compound & symmetry & theory & result \\
\hline
CuAu-ordered copper indium disulfide & P-4m2 & r²SCAN & first-neighbor distance r(Cu–S) 2.31 Å; first-neighbor distance r(In–S) 2.49 Å \\
monoclinic Pd7Tb3P4 & C2/m & r²SCAN & first-neighbor distance r(Pd–P) 2.43 Å; first-neighbor distance r(Tb–P) 2.94 Å \\
triclinic BiTe2Br4 & P-1 & r²SCAN+rVV10 & first-neighbor distance r(Bi–Br) 2.68 Å; shortest Te–Te distance 2.69 Å \\
Ca2BrCl3 & R-3m & r²SCAN+rVV10 & first-neighbor distance r(Ca–Cl) 2.74 Å; first-neighbor distance r(Ca–Br) 2.88 Å \\
monoclinic FeTl2Cl2F2 & C2/m & r²SCAN+U+rVV10 & first-neighbor distance r(Fe–F) 1.95 Å; first-neighbor distance r(Fe–Cl) 2.57 Å; first-neighbor distance r(Tl–F) 2.62 Å \\
rhombohedral PdNiSr2 & R3m & r²SCAN+rVV10 & first-neighbor distance r(Ni–Pd) 2.45 Å; first-neighbor distance r(Sr–Ni) 3.15 Å; first-neighbor distance r(Sr–Pd) 3.15 Å \\
V3GaC2 & P63/mmc & r²SCAN & first-neighbor distance r(V–C) 1.99 Å; first-neighbor distance r(V–Ga) 2.70 Å \\
orthorhombic niobium dioxychloride & Pnma & r²SCAN+rVV10 & first-neighbor distance r(Nb–O) 1.80 Å; first-neighbor distance r(Nb–Cl) 2.62 Å \\
monoclinic SnAg3P7 & P2_1/m & r²SCAN & shortest P–P distance 2.19 Å; first-neighbor distance r(Ag–P) 2.49 Å; first-neighbor distance r(Sn–P) 2.62 Å \\
monoclinic PtAgF5 & C2/c & r²SCAN & first-neighbor distance r(Pt–F) 1.94 Å; first-neighbor distance r(Ag–F) 2.49 Å \\
melilite-type MnSr2Ge2OS6 & - & r²SCAN & first-neighbor distance r(Ge–O) 1.84 Å; first-neighbor distance r(Ge–S) 2.15 Å; first-neighbor distance r(Mn–S) 2.39 Å; first-neighbor distance r(Sr–O) 2.83 Å \\
rhombohedral IrCoCa3O6 & R-3c & r²SCAN & first-neighbor distance r(Ir–O) 2.01 Å; first-neighbor distance r(Co–O) 2.13 Å; first-neighbor distance r(Ca–O) 2.31 Å \\
GaTa2C MAX phase & P6_3/mmc & r²SCAN & first-neighbor distance r(Ta–C) 2.18 Å; first-neighbor distance r(Ta–Ga) 2.81 Å \\
Ba2LaAg5S6 & C2/m & r²SCAN & first-neighbor distance r(Ag–S) 2.40 Å; first-neighbor distance r(La–S) 2.89 Å; first-neighbor distance r(Ba–S) 3.19 Å \\
tetragonal Cu3Sr6N5 & P4_2mc & r²SCAN & first-neighbor distance r(Cu–N) 1.83 Å; first-neighbor distance r(Sr–N) 2.50 Å \\
rhombohedral BiSb3Te3 & R-3m & r²SCAN+rVV10 & shortest Sb–Sb distance 2.92 Å; first-neighbor distance r(Sb–Te) 3.01 Å; first-neighbor distance r(Bi–Te) 3.05 Å \\
stannite ZnCu2SiTe4 & - & r²SCAN+rVV10 & first-neighbor distance r(Cu–Te) 2.54 Å; first-neighbor distance r(Si–Te) 2.55 Å; first-neighbor distance r(Zn–Te) 2.66 Å \\
BiInO3 & Pnma & r²SCAN & first-neighbor distance r(In–O) 2.18 Å; first-neighbor distance r(Bi–O) 2.19 Å \\
CdSn2As2 & R-3m & r²SCAN+rVV10 & first-neighbor distance r(Sn–As) 2.75 Å; first-neighbor distance r(Cd–As) 2.89 Å \\
P2O3 & P21 & r²SCAN+rVV10 & first-neighbor distance r(P–O) 1.62 Å \\
tetragonal Cu2SrO4 & I4_1/a & r²SCAN & first-neighbor distance r(Cu–O) 1.83 Å; first-neighbor distance r(Sr–O) 2.54 Å \\
tetragonal NiMgO2 & I4_1/amd & r²SCAN+U & first-neighbor distance r(Mg–O) 2.09 Å; first-neighbor distance r(Ni–O) 2.10 Å \\
tetragonal ordered PbZr0.5Ti0.5O3 & I4mm & r²SCAN & first-neighbor distance r(Ti–O) 1.81 Å; first-neighbor distance r(Zr–O) 1.93 Å; first-neighbor distance r(Pb–O) 2.53 Å \\
hexagonal Pt5Pu & P6/mmm & r²SCAN & shortest Pt–Pt distance 2.68 Å; first-neighbor distance r(Pu–Pt) 3.09 Å \\